First-principles data

compound & symmetry & system & theory & remark & result \\
\hline
RbDyO2 & R-3m & Mg_Dy & r²SCAN with HSE06 band edges & - & unpaired electrons outside 4f shells (charge +1) 0.00; unpaired electrons outside 4f shells (charge 0) 1; unpaired electrons outside 4f shells (charge -1) 0.00 \\
cubic CdSe & F-43m & Se_i & r²SCAN+rVV10 with HSE06 band edges & - & zero phonon line (electron capture at charge +1) 1.12 eV; relaxation energy (electron capture at charge +1) 0.25 eV; emission peak if radiative (electron capture at charge +1) 0.86 eV; emission width at 300 K (electron capture at charge +1) 0.27 eV \\
ZrCuGe(100) surface & Pnma & top layer Zr, then Cu & r²SCAN & - & tensile surface stress averaged over directions -0.3 N/m \\
Ba2CaIn2P4(001) surface & C2/m & top layer Ba, then P, from the bulk band edges & r²SCAN+rVV10 & The ionisation energy lies outside the usual range, so it may be wrong & ionization potential 1.73 eV \\